Mn at the Fe position in ferric arsenate (P-1, no. 2) (1 in every 10 substituted) was studied in PBEsol, where its total spin moment ms of the cell equals 1 Bohr magnetons and its highest spin moment of any atom equals 3.739 Bohr magnetons.
A neutral Ti vacancy in In2TiO5 (Cmcm) (32-atom cell) was studied in r2SCAN+D3(BJ)-ATM, where its total spin moment ms of the cell equals 2 Bohr magnetons and its highest spin moment of any atom equals 0.619 Bohr magnetons.
A neutral vacancy on the Te sublattice in AcKSeTe (R3m, no. 160) (calculated in a cell of 28 atoms) was studied in PBEsol (remark: doubtful: the moment doesn't fit the electron count, so bands are partly filled on this k-mesh), where its total spin moment ms of the cell equals 0.749 Bohr magnetons and its highest spin moment of any atom equals 0.035 Bohr magnetons.
A neutral vanadium antisite on the La site in VZnLa2O6 (R-3, no. 148) (calculated in a cell of 30 atoms) was studied in r2SCAN, where its total spin moment ms of the cell equals 5 Bohr magnetons and its highest spin moment of any atom equals 1.774 Bohr magnetons.
Within LDA, a neutral vacancy on the Tl sublattice in TlAgNa2F6 (R3, no. 146) (calculated in a cell of 40 atoms) is found to have a total spin moment ms of the cell of 2.966 Bohr magnetons and a highest spin moment of any atom of 0.530 Bohr magnetons.
N at the O position (5-fold site) in lithium orthotantalate (P2/c, no. 13) (1 in every 16 substituted) was studied in PBEsol (remark: doubtful), where its total spin moment ms of the cell equals 0.999 Bohr magnetons.
C substituting for N (6-fold site) in Mg5ZnN4 (Pmmn) (1 in 16) was studied in mBEEF, where its total spin moment ms of the cell equals 1 Bohr magnetons and its highest spin moment of any atom equals 0.319 Bohr magnetons.
Fe at the Cu position in alpha-copper indium diselenide (x_Fe = 25%) was studied in TASK, where its total spin moment ms of the cell equals 3.042 Bohr magnetons and its highest spin moment of any atom equals 3.051 Bohr magnetons.
Within LDA, In at the Ti position in TiCu2Rb2S4 (P42/mcm, no. 132) (1 in every 4 substituted) (remark: doubtful) is found to have a total spin moment ms of the cell of 0.996 Bohr magnetons.
Within LDA, Sb at the W position in WBa2O5 (Pnma, no. 62) (1 in every 4 substituted) is found to have a total spin moment ms of the cell of 1.003 Bohr magnetons and a highest spin moment of any atom of 0.167 Bohr magnetons.
Within mTASK, a neutral vacancy on the Cs sublattice (next to 2 Br and 4 Cl) in Cs4Cl3Br (Pm-3m, no. 221) (calculated in a cell of 32 atoms) (remark: doubtful) is found to have a total spin moment ms of the cell of 0.998 Bohr magnetons.
A neutral Ba vacancy in BaCoS2O8 (R-3) (48-atom cell) was studied in PBEsol, where its total spin moment ms of the cell equals 14 Bohr magnetons and its highest spin moment of any atom equals 2.828 Bohr magnetons.